[r2SCAN meta-GGA] Li3P7 in P212121: K/μ = 2.03, P-wave velocity VP = 4.68 km/s, speed of sound (transverse waves) = 2.55 km/s, average speed of sound = 2.85 km/s, TD = 314 K, lower limit of lattice thermal conductivity = 0.75 W/m-K
[r2SCAN+rVV10] BaAg2GaSe4 in No. 23 (remark: metallic, and in good metals electrons carry most of the heat): K/μ = 2.46, P-wave velocity VP = 3.53 km/s, speed of sound (transverse waves) = 1.81 km/s, average speed of sound = 2.03 km/s, TD = 206 K, lower limit of lattice thermal conductivity = 0.46 W/m-K